Calculated properties

formula	symmetry	case	method	remark	result
Ni5Pd2Fe	I4/mmm, No. 139	-	MACE-MPA-0 (machine-learned potential)	without LO-TO splitting	top optical phonon 245 cm-1
CoZrGe (0 0 1)	P4/nmm, No. 129	12.8 Å thick	DFT-r2SCAN	doubtful: it includes the strain energy of another functional's geometry	surface energy 1.44 J/m2
Cu8Sn	I4/mmm	-	r2SCAN+D3(BJ)	doubtful	density of states within about 0.2 eV of the Fermi level 0.259 states/eV per atom
Sn5ZnMg2O8	Pmm2, No. 25	-	RS-DDH	-	calculated band gap 1.97 eV
ScGdGe	I4/mmm, No. 139	-	DFT-HSE06	-	density of states within about 0.2 eV of the Fermi level 0.297 states/eV per atom; spin polarisation near the Fermi level 58.31 %; largest spin moment on one atom 7.406 μB
Nb2ZrN3	P-6m2, No. 187	neutral V_N center (site 1 of 3), 48-atom cell, μi = μi(pure element)	DFT-HSE06	doubtful: it includes the strain energy of another functional's geometry	defect formation energy 3.29 eV
InPt2Y (0 1 0)	P21/m, No. 11	4.4 Å thick	SOGGA	doubtful: it includes the strain energy of another functional's geometry	surface energy 1.30 J/m2
Mo2BaF8 (0 1 0)	Immm, No. 71	8.3 Å thick	HSEsol	not the ground state	net moment 0.55 μB/atom
ScBa2O4 (1 0 0)	I4/mmm, No. 139	6.2 Å thick	DFT-r2SCAN	-	surface energy 0.89 J/m2
Ru3ZrBa4O12	R-3m, No. 166	-	DFT-PBEsol	-	density of states within about 0.4 eV of the Fermi level 0.444 states/eV per atom; spin polarisation near the Fermi level -22.50 %; largest spin moment on one atom 0.750 μB
Co4LaCaAs4 (1 0 1)	P4/mmm, No. 123	14.8 Å thick	vdW-DF2	-	net moment 0.14 μB/atom
VPt3S2Se6	-	sheet	DFT-HSE06	-	ionization energy 5.94 eV